{"formula": "amorphous NbN with one Nb atom replaced by Ge", "case": "averaged over sites", "xc": "r²SCAN", "remark": "not checked against measurements; a learned potential made the glass; some hops differ from the host atom's; some hops don't start from their lowest state; sites were chosen for an easy hop of the host's atom", "binding energy of the solute–V_Nb pair at neighbouring sites (positive = bound) [eV]": -0.32}